DFT results

PET-MAD-S 1.6+D3(BJ) (machine-learned potential) run on NaAu2As in Cmcm finished: bulk modulus = 41 GPa
LDA run on Ca4 O6 Pd1 in R-3c finished: electron effective mass = 1.69 mₑ
HSE run on C4H10Cl2N6O4Zn in P21/c, P = 8 GPa finished: theoretical band-gap energy = 5.95 eV
PBEsol+U run on NiWO4 in P2/c (remark: not the ground state) finished: theoretical band-gap energy = 2.48 eV; vs expt.: band gap 2.97 eV (wolframite)
r²SCAN run on Ag1 Ca1 Mg1 Sr1 in Cm finished: formation energy = -0.13 eV/atom
MACE-MPA-0 (machine-learned potential) run on CaPdGe in P21/c, on the lattice of CaPdSi finished: bulk modulus = 77 GPa
LDA (VWN) run on NiAs-type magnesium telluride in P63/mmc, (0001) biaxial strain, ε_∥ = +4.5%, ε_⊥ = 0 finished: m_h* (harmonic average over directions) = 0.209 mₑ
PBEsol+DMFT run on Fe2 Mn1 Ni2 Pt1 in Pmmm finished: long-time d-shell moment in the paramagnet (maximum over sites) = 3.332 μB, maximum equal-time d-shell moment = 3.546 μB
HSE run on Ga5 N1 P4 in Imm2 finished: theoretical direct gap E_g,dir = 1.174 eV
r²SCAN run on TlCu7O4 in C2/m finished: formation energy = -0.52 eV/atom
r²SCAN run on Cd1 Mg1 Se1 Te1 in Pmn21, same cell size and shape as HgMgSeTe finished: isotropic aggregate V_S = 1.840 km/s, Debye temperature derived from elastic moduli = 196.2 K
r²SCAN run on Co1 Fe6 Mn1 in Pmm2 finished: atomic volume = 11.9 A^3/atom
EAM (force field) run on TaPt7 in C2/m (remark: without LO-TO splitting) finished: highest Γ-point phonon frequency = 160 cm-1
GGA-PBEsol run on C1 Fe6 Ge2 in P-62m finished: mass density = 8.462 g/cm^3, average nearest-neighbour interatomic distance = 2.232 Å, lattice parameter a = 6.218 Å, cell length c = 2.886 Å, average distance from the C site to its 9 nearest neighbors = 2.148 Å
MN12-SX run on γ-brass Cu9In4, P = 2.5 GPa finished: density of electronic states g(E) within roughly 0.4 eV on either side of the Fermi level = 0.144 states/eV per atom
MACE-MPA-0 (machine-learned potential) run on Cd2 Co2 Hf1 Ir2 Zr1 in P-4m2 finished: atomic volume = 16.4 A^3/atom
r²SCAN run on Co2 Mg1 Sn1 in P4/mmm finished: theoretical band-gap energy = 0.00 eV
MS2 run on Cu1 F5 Fr2 in P4/mmm (remark: doubtful: it includes the strain energy of another functional's geometry) finished: formation energy = -2.19 eV/atom
HSE run on Al4 Pt3 in R-3m finished: theoretical band-gap energy = 0.00 eV
GGA-PBEsol run on Ag3 Co2 Cu3 in Amm2 finished: lattice parameter a = 2.667 Å, length of lattice vector b = 11.79 Å, cell length c = 6.707 Å, mass density = 9.957 g/cm^3, average nearest-neighbour interatomic distance = 2.530 Å
GGA-PBEsol run on Ag1 Ba1 Bi1 Te3 in P21/m finished: theoretical direct gap E_g,dir = 0.768 eV
GGA-PBEsol run on Ge2 O8 Ti1 Zr1 in I-4, under biaxial strain of -1.2% in the (001) plane finished: ΔE vs. the undeformed cell = 4.379 meV atom⁻¹, mean in-plane normal stress in the tension-positive convention = -5.967 GPa
GGA-PBEsol run on Ce2 Fe1 Ge4 in Amm2 finished: formation energy = -0.61 eV/atom
GGA-PBEsol run on Bi1 Ge1 S2 Sc1 Y3 in Pm finished: density of electronic states g(E) within roughly 0.2 eV on either side of the Fermi level = 0.319 states/eV per atom
GGA-PBEsol run on Ge4 Ir1 Pd2 in P-1, uniaxial [001] strain of +1% (remark: doubtful: it relaxed to a cell whose proportions differ from the given one's by over 8%) finished: theoretical band-gap energy = 0.00 eV
GGA-PBEsol run on In1 Mn2 Pb1 Pd4 in R-3m finished: net spin moment = 1.05 μ_B/atom
r²SCAN run on Pb2GeO4 in I4/mmm, at 16 GPa finished: electron effective mass = 0.27 mₑ
optB88-vdW run on Ag5 Ge1 in R32 finished: atomic volume = 17.9 A^3/atom
PET-MAD-S 1.6 (machine-learned potential) run on B3AlP3As in Pmm2 finished: bulk modulus = 131 GPa
PET-OMat-S (machine-learned potential) run on Cu3 Ga1 Te4 in I-42m, same cell size and shape as Ag3GaTe4 finished: bulk modulus = 21 GPa
AK13 run on Ag2 Bi1 S4 Sc1 in P2/m finished: electron effective mass = 0.28 mₑ
optPBE-vdW run on B1 Ga1 Zr4 in P4/mcc, P = 2.5 GPa finished: atomic volume = 18.2 A^3/atom